Computed values

At the r²SCAN ΔSCF on r²SCAN+rVV10 geometries level, a surface Cu atom (bonded to O, and to S of the adsorbate; 0.6 Å below the adsorbate-free surface's top heavy atom) beside intact adsorbed EtSH on clean Cu2O(111) (adsorption density 0.81 nm⁻²) (remark: its lab check passed, but had no case like this; another termination may be more stable; the surface is metastable, as it has a lower form; its calibration, in a metal, may not carry over; less sure for a transition metal in a compound) shows a binding energy Eb of the copper 2p3/2 level with respect to the vacuum level of the surface without adsorbates (calibrated to one measured line) of 938.21 eV.
At the PBEsol ΔSCF on r²SCAN+rVV10 geometries level, a Cu atom (in C8H17Cu2N2; bonded to N and Cu, and to O of the surface; one of 2 alike) of the adsorbed product of the step O-H* + [Cu(iPr-amd)]2 → O-Cu2(iPr-amd)* + HiPr-amd (iPr-amd = N,N'-diisopropylacetamidinato) on hydroxyl-covered (0001) face of alpha-Al2O3 bearing 15.3 bridged OH groups per square nanometre (adsorption density 0.73 nm⁻²) (remark: its lab check passed, but had no case like this; its calibration, in a metal, may not carry over; the product may have lower forms; less sure for a transition metal in a compound) shows a binding energy Eb of the copper 2p3/2 level with respect to the vacuum level of the surface without adsorbates (calibrated to one measured line) of 936.65 eV.